Co2PdPtSi4 (Pm, No. 6), Ni-on-Co substitution (Ni_Co) (next to 2 Co, 2 Pt and 6 Si), 1/8 substitution by PET-OMat-S (machine-learned potential) => ΔE_sub 0.2 eV
AgMo (P2_1/m, No. 11), Ti-on-Mo substitution (Ti_Mo), 1/16 substitution by PBEsol => ΔE_sub -0.8 eV
B2 ScCu (Pm-3m), W substituting for Sc, 1 in 16 by MACE-MPA-0 (machine-learned potential) => ΔE_sub 2.1 eV
AlGa3InSb5 (Cm, No. 8), Sn-on-Sb substitution (Sn_Sb) (next to 1 Ga and 3 In), 1/15 substitution by PBE (remark: doubtful) => ΔE_sub 0.6 eV
Al5N6Sc (C2/m, No. 12), P-on-N substitution (P_N) (site 2 of 2), 1/18 substitution by rSCAN (remark: doubtful: it includes the strain energy of another functional's geometry) => ΔE_sub 5.7 eV
Mo3N4W (P-3m1, No. 164), C-on-N substitution (C_N) (next to 3 Mo and 3 W), 1/16 substitution by PET-OMat-S (machine-learned potential) => ΔE_sub 0.3 eV
Ba2TiRuO6 (Fm-3m), Zr substituting for Ti, 1 in 4 by r2SCAN => ΔE_sub -0.8 eV
MoSi10W4 (Fmmm, No. 69), Ti-on-W substitution (Ti_W) (site 1 of 2), 1/12 substitution by PET-OMat-S (machine-learned potential) => ΔE_sub -0.4 eV
AlGaIn2O6 (P-6m2, No. 187), Zn-on-Ga substitution (Zn_Ga), 1/4 substitution by PBE (remark: doubtful: it includes the strain energy of another functional's geometry) => ΔE_sub 2.5 eV
STeZn2 (R3m, No. 160), Cl-on-S substitution (Cl_S), 1/7 substitution by r2SCAN (remark: doubtful: it includes the strain energy of another functional's geometry) => ΔE_sub 1.2 eV
SnGeSe4 (P-3m1), Ga substituting for Sn, 1 in 4 by LDA => ΔE_sub 0.1 eV
C3TaTiW (I4mm, No. 107), Nb-on-Ta substitution (Nb_Ta), 1/5 substitution by PBE+rVV10L (remark: doubtful: it includes the strain energy of another functional's geometry) => ΔE_sub 0.1 eV
GeSi3 (P2/m, No. 10), B-on-Si substitution (B_Si) (next to 1 Ge and 3 Si), 1/24 substitution by r2SCAN => ΔE_sub 0.9 eV
AlGaH6 (Imma, No. 74), Hg-on-Al substitution (Hg_Al), 1/4 substitution by PBE => ΔE_sub 2.9 eV
Al5As2P3 (R3m, No. 160), Ge-on-As substitution (Ge_As) (site 1 of 2), 1/8 substitution by PET-OMat-S+D3(BJ) (machine-learned potential) => ΔE_sub 1.8 eV
PtSSe (P-3m1, No. 164), vanadium-on-Pt substitution, 1/8 substitution by PBE+D3(BJ) => ΔE_sub -0.5 eV
CeLaFe2Si2 (P4mm), Ba substituting for La, 1 in 4 by LAK (remark: doubtful: it includes the strain energy of another functional's geometry) => ΔE_sub 1.6 eV
AlAs6In5 (P1, No. 1), Zn-on-In substitution (Zn_In) (site 2 of 5), 1/10 substitution by vdW-DF (remark: doubtful: it includes the strain energy of another functional's geometry) => ΔE_sub 0.5 eV
Sc2Nb2BC (Cm), P substituting for C (next to 4 Nb and 2 Sc), 1 in 4 by PET-OMat-S (machine-learned potential) => ΔE_sub -0.7 eV
PSn (P-3m1, No. 164), Bi-on-Sn substitution (Bi_Sn), 1/18 substitution by rev-vdW-DF2 (remark: doubtful: it includes the strain energy of another functional's geometry) => ΔE_sub 0.6 eV
CaGaN (P4/nmm, No. 129), Hf-on-Ca substitution (Hf_Ca), 1/8 substitution by PBE (remark: doubtful) => ΔE_sub -1.8 eV
PtS2Se2Sn (Pm, No. 6), Br-on-Se substitution (Br_Se) (next to 1 Pt and 2 Sn), 1/8 substitution by PET-OMat-S+D3(BJ) (machine-learned potential) => ΔE_sub -0.3 eV
AsGa2InP2 (I-4m2, No. 119), S-on-As substitution (S_As), 1/5 substitution by PBE => ΔE_sub 0.3 eV
GeSi15 (Amm2, No. 38), P-on-Si substitution (P_Si) (site 4 of 8), 1/30 substitution by PBE (remark: doubtful: it includes the strain energy of another functional's geometry) => ΔE_sub 0.2 eV